DFT results

Formula; Symmetry; Case; Method; Remark; Result
Cl on O's site in amorphous InGaZnO4; -; mean over sites; HSE06 (relaxed in HSE06) + transition-state theory with r2SCAN prefactors; "a learned potential made the glass; not checked against measurements; a lower hop is often missed; one hop doesn't show how mobile it is"; "log10 of the lowest-barrier hop's rate per second (charge +1, Cl moves to another place, at 100 °C) -10.1; log10 of the lowest-barrier hop's rate per second (charge +1, Cl moves to another place, at 250 °C) -3.4; log10 of the lowest-barrier hop's rate per second (charge +1, Cl moves to another place, at 400 °C) 0.3"
the reaction N2H4* → 2 NH2* on Rh(211) precovered with 1.7 (Cp) per nm²; -; 1.78 nm² cell; rev-vdW-DF2; "not checked against measurements; the search may have missed a lower arrangement of the layer"; reaction energy (each species adsorbed separately) -2.24 eV
Si3H8(ads) on Mo3Si(110) with Si termination and a precoverage of 8.9 Si/nm²; -; supercell area of 1.35 nm²; rev-vdW-DF2; this method missed its lab check on clean surfaces; adsorption energy (negative if bound) -0.59 eV
InSb (F-43m) with S on 3.12% of the Sb sites (4.5×10²⁰ cm⁻³); -; periodic array of neutral dopants, at the undoped r2SCAN+rVV10 lattice, no spin-orbit coupling; DFT (r2SCAN); not checked against measurements; "band velocity relative to the undoped band's (corrected for the array's band folding, at the Fermi surface) 0.99; spectral weight kept by the unfolded band (at the Fermi surface) 90 %; share of the band on S (at the Fermi surface) 3.6 %; share of the band on the replaced atom before doping (at the Fermi surface) 1.4 %"
antiparallel bilayer of GaSe-type AlSe on PtSe2 in AbC CbbC stacking; -; stacking sequence read from the bottom up, capital letters denote anions, lattice-matched by strain; optB86b-vdW; "not checked against measurements; sensitive to the choice of valence shells"; "energy relative to AbC AccA stacking 80.23 meV per unit cell; interlayer spacing between the facing atomic planes 3.796 Å"
orthorhombic silicon carbodiimide nitride; Aea2; point defect Mn_Si; DFT (r2SCAN); -; "distance from the Mn atom to its nearest neighbour, N (charge -2) 1.99 Å; displacement of the Mn atom from the lattice site (charge -2) 0.33 Å"
hafnon (hafnium(IV) silicate); -; V_O–Si_Hf center, charge -1, spin 1/2, about C1 symmetry, nucleus: Si with 3 O at 1.74 to 1.76 Å, part of the defect and with the most spin; hybrid DFT (HSE06); the isotropic part lacks core polarization; "isotropic ²⁹Si hyperfine coupling a -2406 MHz; axial ²⁹Si hyperfine coupling b (A∥ = a + 2b) -49.4 MHz"
single iridium atom on the (100) face of gold; -; -; DFT (PBEsol); "the same calculation in r2SCAN+rVV10 missed its lab check on metal adatoms; the adatom is metastable, as it's lower once it enters or rearranges the surface; functionals disagree on its spin"; adsorption energy from the free atom (negative if bound) -5.342 eV